bare Cu(111) surface, reaction Ru(tmm)(CO)3 → Ru(tmm)(CO)2* + CO* (Ru(tmm)(CO)3 = tricarbonyl(trimethylenemethane)ruthenium) at a full inhibitor layer of imidazole (bound by imidazole → C3H3N2* + ½ H2; 6.1 per nm²), less one molecule per cell,, surface cell area 1.48 nm², p = 10 Pa | transition-state theory on r²SCAN+rVV10 (remark: not checked against measurements; an unconfirmed saddle; with estimated vibrations) | lg(A/s⁻¹) for the forward reaction of the adsorbed reactant, T = 250 °C 12.6 | decadic logarithm of the rate coefficient in s⁻¹ for reaction out of the adsorbed state at 250 °C -6.6
monoclinic HfO<sub>2</sub>(001) (aminated, bridging NH<sub>2</sub>: 3.8 nm⁻², bridging OH: 3.8 nm⁻²), reaction N-H* + Ru(tmm)(CO)3 → N-Ru(CO)3(tmm·H)* (Ru(tmm)(CO)3 = tricarbonyl(trimethylenemethane)ruthenium), surface cell area 1.06 nm², p = 10 Pa | transition-state theory on r²SCAN+rVV10 (remark: this method missed its lab check on sticking probabilities; a lower, reacted state exists; the slab has a lower form; with estimated vibrations) | lg(A/s⁻¹) for the forward reaction of the adsorbed reactant, T = 250 °C 13.6 | decadic logarithm of the rate coefficient in s⁻¹ for reaction out of the adsorbed state at 250 °C -1.0
bare W(110) surface, reaction [C4H9S]* + AlMe2(OiPr) → Me* + [C4H9S]AlMe(OiPr) (AlMe2(OiPr) = isopropoxodimethylaluminium) at a full inhibitor layer of butanethiol (bound by BuSH → C4H9S* + ½ H2; 6.1 per nm²), less one molecule per cell,, surface cell area 1.48 nm², p = 10 Pa | transition-state theory on r²SCAN+rVV10 (remark: not checked against measurements; from a constrained structure, not a true saddle; the reference layer relaxed to a lower form; with estimated vibrations) | lg(A/s⁻¹) for the forward reaction of the adsorbed reactant, T = 250 °C 10.7 | decadic logarithm of the rate coefficient in s⁻¹ for reaction out of the adsorbed state at 250 °C 3.5
bare TiN(100), reaction [C4H7O2]* + Ru(tmm)(CO)3 → [C4H7O2]Ru(tmm)(CO)2* + CO (Ru(tmm)(CO)3 = tricarbonyl(trimethylenemethane)ruthenium) at a full inhibitor layer of butanoic acid (bound by nPrCOOH → C4H7O2* + ½ H2; 5.6 per nm²), 1.78 nm² cell, gas at 10 Pa | transition-state theory on r²SCAN+rVV10 (remark: not checked against measurements; from a constrained structure, not a true saddle; its electronic state is in doubt; with estimated vibrations) | lg(A/s⁻¹) for the forward reaction of the adsorbed reactant, T = 250 °C 11.3 | decadic logarithm of the rate coefficient in s⁻¹ for reaction out of the adsorbed state at 250 °C -58.8